Mg₃ZnAg₂F₁₀ in Cm, No. 8 by PBEsol (remark: doubtful) -> hole mass (harmonic mean over directions) 4.179 m_e
YNiGa₂(001) in Cmcm, No. 63, 6.6 Å thick by SOGGA (remark: doubtful: it includes the strain energy of another functional's geometry) -> surface energy 1.77 J/m²
K₂CuBr₃ in Pnma, No. 62, neutral K vacancy (V_K) (7-fold site), pure-element reservoirs, 48-atom supercell by SevenNet-0 (machine-learned potential) -> defect formation energy 2.57 eV
TaRuCu₂ in I4/mmm, No. 139, Mo replacing Ru (Mo_Ru), substituted fraction x = 1/9 by OFR2 (remark: doubtful: it includes the strain energy of another functional's geometry) -> substitution energy 1.21 eV
Rb2K2RhO4 in C2/m, Pt substituting for Rh, 1 in 4 by LDA -> net spin moment of the cell 8.967 μB, largest spin moment on one atom 1.493 μB
Sc₃Ir₂Zn in P4/mmm, No. 123 by PET-OMAD-S (machine-learned potential) -> volume 16.8 Å³ per atom
CrPt₆In in P4/mmm, No. 123, Cu replacing Cr (Cu_Cr), substituted fraction x = 1/4 by r2SCAN -> lattice constant a 3.952 Å, lattice constant c 7.910 Å, mean distance from the doped site to its 12 nearest neighbours 2.759 Å, change in volume per atom -0.317 %
Pt5Se7Te3 in Cm, sheet, 1 layer by HSE06+D3(BJ) -> theoretical band gap 1.40 eV
PdNb₂S₆ in C2/m, No. 12, N replacing S (N_S) (site 1 of 3), substituted fraction x = 1/18 by rVV10 -> substitution energy 2.21 eV
Fe4Co4Ni5 in I4/m, neutral Fe vacancy, 26-atom cell by HSE12s -> density of states within about 0.4 eV of the Fermi level 0.174 states/eV per atom, spin polarisation near the Fermi level 19.48 %, net spin moment of the cell 48.21 μB, largest spin moment on one atom 3.446 μB
VZnGa₂(100) in I-4m2, No. 119, 9.1 Å thick by HSE06 (remark: doubtful: it includes the strain energy of another functional's geometry) -> surface energy 1.27 J/m²
V6RhCu in Pm-3 by r2SCAN+D3(BJ) -> density of states within about 0.4 eV of the Fermi level 0.996 states/eV per atom
TiV₂, (10-10)-oriented slab, thickness ≈ 13 Å by HSEsol -> density of states within about 0.2 eV of the Fermi level 1.101 states/eV per atom
Mg3VRh4 in R-3m, (10-10) surface, 5.0 Å film by PBEsol -> theoretical band gap 0.00 eV
Hf₄BiAsP₂(11-20) in P-6m2, No. 187, 9.3 Å thick by SG4 (remark: doubtful: it includes the strain energy of another functional's geometry) -> surface energy 1.85 J/m²
Ni₅GaSe₈ in I-4m2, No. 119, neutral Se vacancy (V_Se) (next to 4 Ni), supercell size: 28 atoms by MGGAC -> density of states within about 0.4 eV of the Fermi level 0.628 states/eV per atom